First-principles data

Calculations on AgCdInSe3 in Cm with a fit to the RPA's screening (on r²SCAN's bands) yield a screening parameter μ of 1.16 Å⁻¹. Calculations on Sc3BO6 in Pnma with a fit to the RPA's screening (on r²SCAN's bands) yield a screening parameter μ of 1.45 Å⁻¹. Calculations on Rb6HgSe4 in P6_3mc with a fit to the RPA's screening (on r²SCAN's bands) yield a screening parameter μ of 1.12 Å⁻¹. With a fit to the RPA's screening (on r²SCAN's bands), we obtain for Li2BaS2 in P-3m1 a screening parameter μ of 1.20 Å⁻¹. Calculations on Ba3Sr4O7 in Immm with a fit to the RPA's screening (on r²SCAN's bands) yield a screening parameter μ of 1.35 Å⁻¹. With a fit to the RPA's screening (on r²SCAN's bands), we obtain for Rb3TaO4 in I-42m a screening parameter μ of 1.29 Å⁻¹. With a fit to the RPA's screening (on r²SCAN's bands), we obtain for wurtzite aluminum nitride a screening parameter μ of 1.39 Å⁻¹. Calculations on CaSn2P2 in P6_3/mmc with a fit to the RPA's screening (on r²SCAN's bands) yield a screening parameter μ of 1.15 Å⁻¹. Calculations on chalcopyrite silver gallium sulfide with a fit to the RPA's screening (on r²SCAN's bands) yield a screening parameter μ of 1.27 Å⁻¹. With a fit to the RPA's screening (on r²SCAN's bands), we obtain for Na3Sr2TaO6 in Fddd a screening parameter μ of 1.34 Å⁻¹. Calculations on SrCaLaBiO6 in Pc with a fit to the RPA's screening (on r²SCAN's bands) yield a screening parameter μ of 1.39 Å⁻¹. With a fit to the RPA's screening (on r²SCAN's bands), we obtain for BaCu2O2 in I4_1/amd a screening parameter μ of 1.31 Å⁻¹. Calculations on La12Ga20O47Se in P1 with a fit to the RPA's screening (on r²SCAN's bands) yield a screening parameter μ of 1.40 Å⁻¹. Calculations on LiSb3O8 in P21/c with a fit to the RPA's screening (on r²SCAN's bands) yield a screening parameter μ of 1.42 Å⁻¹. With a fit to the RPA's screening (on r²SCAN's bands), we obtain for ordered Mg0.5Hg0.5O in R-3m a screening parameter μ of 1.35 Å⁻¹. With a fit to the RPA's screening (on r²SCAN's bands), we obtain for InS in Pnnm a screening parameter μ of 1.22 Å⁻¹.